r2SCAN+rVV10 gives BiIn4SnS8 (space group R3m) a S 3p contribution to N(EF) in states per eV per S atom of 0.096. r²SCAN gives Sc6SnSi2Se3 (space group C2/m) a Re εr at 633 nm wavelength of 3.7 and an ε2 at 633 nm of 13. r2SCAN+rVV10 predicts that PdPtBi4 (space group P21/c) has a C11 of 140 GPa, a C12 of 64.1 GPa, a C13 of 64.8 GPa, a C22 of 141 GPa, a C23 of 65.4 GPa and a C33 of 141 GPa. r²SCAN gives La9Ga4 (space group I4/m) a C16 of -4.1 GPa. r2SCAN+rVV10 predicts that ScTe3 (space group Cmcm) has a ⟨V_Bader⟩(Sc) of 12.4 Å³ and a ⟨V_Bader⟩(Te) of 33.2 Å³. r²SCAN gives GaOsO4 (space group I41md) an average volume per atom of 10 Å3/atom. r²SCAN predicts that Sc6Ir7Al16 (space group Fm-3m) has an average Bader charge of Sc of 1.45 e, an average Bader charge of Ir of -5.20 e and an average Bader charge of Al of 1.73 e. r²SCAN gives GeIrSe (space group P21/c) an energy offset between the first and second valence bands of 0.31 eV. r2SCAN shifted to the HSE06 gap predicts that Dy6IrO12 (space group R-3) (remark: 4f levels left out) has a calculated absorption edge offset above Eg of 0.12 eV, a direct absorption onset at α = 10 μm⁻¹ of 2.31 eV, an absorption coefficient at 589 nm from direct transitions of 0.00 per μm and a photovoltaic efficiency limit of a 0.5 μm film from direct optical transitions of 17.7 %. r2SCAN shifted to the HSE06 gap predicts that ordered BeTe0.5S0.5 (space group I-42d) has a no(589 nm) of 2.60 and a refractive index along the c axis at 589 nm of 2.59. r2SCAN shifted to the HSE06 gap predicts that YScCmSbO7 (space group Imma) has a static index of refraction (electronic only) of 1.98, a high-frequency dielectric constant ε∞ of 3.91, an index of refraction n for 589 nm light of 2.01, a double refraction at long wavelengths of 0.011, a Δn at 589 nm of 0.011 and an Abbe's number of 43. r2SCAN with spin–orbit coupling gives SrAg2SnF8 (space group P2/m) a r2SCAN band gap with spin-orbit coupling of 1.76 eV. r2SCAN+rVV10 predicts that Am(H2SO4)2(HSO4)2 (space group P-1) has an E_form of -1.4 eV atom⁻¹. r²SCAN predicts that NaLi5F6 (space group C2/m) has a nearest-neighbour bond length d(Li–F) of 1.93 Å and a nearest-neighbour bond length d(Na–F) of 2.16 Å. r²SCAN gives BeZnSn2As4 (space group I-4) an electron band mass of 0.10 m0. r2SCAN+rVV10 predicts that La4Bi2SbTe (space group P2/m) has a bulk modulus K of 56 GPa.